First-principles data

Q: What does HSE06 give for the point defect Cr_Al in AlGa3P4 (P-43m, cubic) (chemically ordered alloy) (remark: a charge may not be stable; this method missed its lab check)?
A: The lowest stable defect charge state is -2 e.